| Compound | Space group | Case | Method | Result |
|---|---|---|---|---|
| CoPtNiSi3 | No. 160 | - | PBEsol | density of states within about 0.2 eV of the Fermi level 0.516 states/eV per atom |
| YFe2BSi(100) surface | No. 107 | 7.4 Å thick | PBEsol | density of states within about 0.2 eV of the Fermi level 0.661 states/eV per atom; spin polarisation near the Fermi level -34.53 %; largest spin moment on one atom 1.865 μB |
| MnFe2Ni3 | Amm2 | (110) surface, 6.1 Å film | PBEsol | density of states within about 0.2 eV of the Fermi level 1.121 states/eV per atom; spin polarisation near the Fermi level -37.58 %; largest spin moment on one atom 3.541 μB |
| YPtZnAl2 | I4mm | - | r2SCAN+SOC | density of states within about 0.2 eV of the Fermi level 0.456 states/eV per atom |
| TaCu(101) surface | No. 129 | 10.4 Å thick | r2SCAN+SOC | density of states within about 0.2 eV of the Fermi level 0.774 states/eV per atom |
| Mo3N2 | R-3m | - | r2SCAN | density of states within about 0.2 eV of the Fermi level 0.515 states/eV per atom |
| Zr2Ge | No. 129 | - | r2SCAN+rVV10 | density of states within about 0.2 eV of the Fermi level 0.632 states/eV per atom |
| La2AlSi | - | (110) film, about 10 Å thick (on the ordered crystal's own axes) | AM05 | density of states within about 0.2 eV of the Fermi level 0.730 states/eV per atom |